crystal  case  method  remark  result
low-density amorphous InGaZnO$_{4}$ (5.53 g/cm³)  In atom (bonded to 6 O; 3.47 Å from the defect) at interstitial H (charge +1; as a hydroxyl; nearest metals Ga at 2.4 Å, Ga at 2.6 Å, Zn at 2.6 Å, Zn at 2.9 Å and Ga at 3.0 Å)  HSE06 on r2SCAN geometries  such values missed their lab check, which had only other elements; a learned potential made the glass; the sign means little, as η is near 1  nuclear quadrupole interaction constant C_Q(¹¹⁵In) 188 MHz
amorphous indium zinc oxide with an atomic In:Zn ratio of 2:1  In atom (bonded to 6 O; 2.26 Å from the defect) at an O vacancy (charge +2; the missing O was bonded to 3 In and 1 Zn; nearest metals Zn at 1.9 Å, In at 2.3 Å, In at 2.6 Å, In at 2.7 Å and In at 3.2 Å)  LAK on r2SCAN geometries  such values missed their lab check, which had only other elements; a learned potential made the glass  nuclear quadrupole interaction constant C_Q(¹¹⁵In) 250 MHz
a-InGaZnO (In:Ga:Zn = 2:1:2)  In atom (bonded to 5 O; 3.82 Å from the defect) at interstitial H (charge -1; as a hydroxyl; nearest metals Zn at 2.4 Å, Ga at 2.5 Å, Ga at 2.6 Å, In at 2.8 Å and Ga at 2.8 Å)  DFT-r2SCAN  such values missed their lab check, which had only other elements; a learned potential made the glass; the structure isn't a minimum in HSE06; it may ionize in a larger cell; metals trap two of the electrons, and in HSE06 such forms are almost never as stable as charge +1; includes a lasting rearrangement of the glass  nuclear quadrupole interaction constant C_Q(¹¹⁵In) 104 MHz; EFG tensor asymmetry 0.85
amorphous In$_{2}$O$_{3}$  In atom (bonded to 5 O; to 6 O without the defect; 2.10 Å from the defect) at an O vacancy (charge +2; the missing O was bonded to 4 In; nearest metals In at 2.1 Å, In at 2.2 Å, In at 2.9 Å, In at 3.0 Å and In at 3.9 Å)  DFT-r2SCAN  such values missed their lab check, which had only other elements; a learned potential made the glass  nuclear quadrupole interaction constant C_Q(¹¹⁵In) 221 MHz; EFG tensor asymmetry 0.55
amorphous indium zinc oxide with an atomic In:Zn ratio of 1:1  In atom (bonded to 5 O; 2.75 Å from the defect) at interstitial H (charge +1; as a hydroxyl; nearest metals Zn at 2.5 Å, Zn at 2.5 Å, In at 2.8 Å, In at 2.9 Å and In at 3.1 Å)  LAK on r2SCAN geometries  such values missed their lab check, which had only other elements; a learned potential made the glass  nuclear quadrupole interaction constant C_Q(¹¹⁵In) -110 MHz
a-InGaZnO (In:Ga:Zn = 3:1:1)  In atom (bonded to 5 O; to 6 O without the defect; 2.66 Å from the defect) (the lower in coupling of 2 such) at an O vacancy (charge +2; the missing O was bonded to 4 In; nearest metals In at 2.4 Å, Ga at 2.4 Å, In at 2.6 Å, In at 2.7 Å and In at 2.7 Å)  HSE06 on r2SCAN geometries  such values missed their lab check, which had only other elements; a learned potential made the glass; the structure isn't a minimum in HSE06  nuclear quadrupole interaction constant C_Q(¹¹⁵In) 157 MHz
a-InGaZnO (In:Ga:Zn = 1:1:2)  In atom (bonded to 5 O; 3.95 Å from the defect) at interstitial H (charge -1; as H on metal; nearest metals Zn at 1.7 Å, Zn at 1.7 Å, Zn at 2.7 Å, In at 2.9 Å and Zn at 3.0 Å)  LAK on r2SCAN geometries  such values missed their lab check, which had only other elements; a learned potential made the glass; usually not the lowest form at this charge; the sign means little, as η is near 1  nuclear quadrupole interaction constant C_Q(¹¹⁵In) -207 MHz
amorphous In-Ga-Zn oxide (In:Ga:Zn = 4:2:3)  In atom (bonded to 5 O at 2.04 to 2.26 Å), defect-free, quenched sample 1  HSE06 on r2SCAN geometries  such values missed their lab check, which had only other elements; a learned potential made the glass  nuclear quadrupole interaction constant C_Q(¹¹⁵In) -336 MHz
amorphous In-Ga oxide (In:Ga = 1:1)  In atom (bonded to 7 O; 3.31 Å from the defect) at an O vacancy (charge +2; the missing O was bonded to 3 In; nearest metals In at 1.9 Å, In at 2.3 Å, In at 2.4 Å, In at 3.1 Å and Ga at 3.2 Å)  LAK on r2SCAN geometries  such values missed their lab check, which had only other elements; a learned potential made the glass  nuclear quadrupole interaction constant C_Q(¹¹⁵In) -117 MHz
a-InGaZnO (In:Ga:Zn = 5:1:3)  In atom (bonded to 5 O; 3.27 Å from the defect) at interstitial H (charge +1; as a hydroxyl; nearest metals Zn at 2.6 Å, In at 2.8 Å, Zn at 2.8 Å, In at 2.9 Å and Ga at 3.0 Å)  HSE06 on r2SCAN geometries  such values missed their lab check, which had only other elements; a learned potential made the glass; includes a lasting rearrangement of the glass  nuclear quadrupole interaction constant C_Q(¹¹⁵In) -156 MHz
a-InGaZnO (In:Ga:Zn = 3:1:2)  In atom (bonded to 6 O; 3.29 Å from the defect) at interstitial H (charge -1; as H on metal; nearest metals Zn at 1.6 Å, Zn at 1.7 Å, Ga at 3.1 Å, In at 3.3 Å and In at 3.3 Å)  HSE06 on r2SCAN geometries  such values missed their lab check, which had only other elements; a learned potential made the glass; usually not the lowest form at this charge  nuclear quadrupole interaction constant C_Q(¹¹⁵In) -213 MHz
amorphous In-Zn oxide (In:Zn = 1:5)  In atom (bonded to 5 O; 2.88 Å from the defect) at an O vacancy holding two H (charge +2; as one H on metal and a hydroxyl; the missing O was bonded to 3 In; nearest metals In at 2.1 Å, In at 2.2 Å, In at 2.9 Å, Zn at 3.5 Å and In at 3.6 Å)  HSE06 on r2SCAN geometries  such values missed their lab check, which had only other elements; a learned potential made the glass  nuclear quadrupole interaction constant C_Q(¹¹⁵In) 287 MHz
a-InGaZnO (In:Ga:Zn = 10:1:1)  In atom (bonded to 5 O; 3.61 Å from the defect) at an O vacancy (charge 0; the missing O was bonded to 3 In; nearest metals In at 1.3 Å, In at 1.9 Å, In at 2.5 Å, In at 3.6 Å and In at 3.6 Å)  DFT-r2SCAN  such values missed their lab check, which had only other elements; a learned potential made the glass; includes a lasting rearrangement of the glass  nuclear quadrupole interaction constant C_Q(¹¹⁵In) -242 MHz; EFG tensor asymmetry 0.39
amorphous indium zinc oxide with an atomic In:Zn ratio of 5:1  In atom (bonded to 5 O; 3.14 Å from the defect) at an O vacancy holding one H (charge +1; as H on metal; the missing O was bonded to 3 In; nearest metals In at 2.1 Å, In at 2.3 Å, In at 2.5 Å, In at 3.1 Å and In at 3.2 Å)  DFT-r2SCAN  such values missed their lab check, which had only other elements; a learned potential made the glass  nuclear quadrupole interaction constant C_Q(¹¹⁵In) 223 MHz; EFG tensor asymmetry 0.43
a-InGaZnO (In:Ga:Zn = 2:1:1)  In atom (neighbours O at 2.13, 2.20, 2.22, 2.33 and 2.34 Å; H at 1.75 Å; nearest metal Zn at 3.03 Å; 1.75 Å from the defect) at interstitial H (charge -1; as H on metal; nearest metals In at 1.8 Å, Ga at 2.6 Å, Zn at 2.7 Å, Zn at 2.7 Å and In at 2.7 Å)  HSE06 on r2SCAN geometries  such values missed their lab check, which had only other elements; a learned potential made the glass; usually not the lowest form at this charge; includes a lasting rearrangement of the glass  nuclear quadrupole interaction constant C_Q(¹¹⁵In) -416 MHz; EFG tensor asymmetry 0.57
amorphous indium gallium oxide with an atomic In:Ga ratio of 3:1  In atom (bonded to 5 O at 2.02 to 2.34 Å), defect-free, quenched sample 2  r2SCAN with semicore states  such values missed their lab check, which had only other elements; a learned potential made the glass  nuclear quadrupole interaction constant C_Q(¹¹⁵In) 391 MHz
a-InGaZnO (In:Ga:Zn = 1:1:4)  In atom (bonded to 5 O; to 6 O without the defect; 2.42 Å from the defect) at an O vacancy (charge +2; the missing O was bonded to 2 In and 2 Zn; nearest metals Zn at 2.4 Å, In at 2.4 Å, In at 2.4 Å, Zn at 2.9 Å and Zn at 3.4 Å)  HSE06 on r2SCAN geometries  such values missed their lab check, which had only other elements; a learned potential made the glass  nuclear quadrupole interaction constant C_Q(¹¹⁵In) 362 MHz
a-InGaZnO (In:Ga:Zn = 1:2:1)  In atom (bonded to 5 O at 2.09 to 2.30 Å), defect-free, quenched sample 1  DFT-r2SCAN  such values missed their lab check, which had only other elements; a learned potential made the glass  nuclear quadrupole interaction constant C_Q(¹¹⁵In) -215 MHz; EFG tensor asymmetry 0.42
a-InGaZnO (In:Ga:Zn = 4:1:1)  In atom (bonded to 5 O at 2.05 to 2.19 Å) (the higher in coupling of 2 such), defect-free, quenched sample 4  LAK on r2SCAN geometries  such values missed their lab check, which had only other elements; a learned potential made the glass  nuclear quadrupole interaction constant C_Q(¹¹⁵In) 106 MHz
a-InGaZnO (In:Ga:Zn = 2:3:1)  In atom (bonded to 5 O; 3.52 Å from the defect) at an O vacancy holding one H (charge +1; as H on metal; the missing O was bonded to 2 In and 1 Ga; nearest metals Ga at 1.7 Å, In at 2.1 Å, In at 3.3 Å, In at 3.5 Å and Ga at 3.6 Å)  LAK on r2SCAN geometries  such values missed their lab check, which had only other elements; a learned potential made the glass  nuclear quadrupole interaction constant C_Q(¹¹⁵In) -236 MHz